DFT results

formula; case; theory; remark; reactive adsorption energy from the gas (negative if exothermic) [eV]
AsH3 adsorbed on bare Rh(111); coverage 1.01 per nm², reacted: split into As (on Rh) and 3 × H (on Rh), 3 As-H bonds opened; r2SCAN+rVV10; "this method missed its lab check; other products may be lower"; -4.48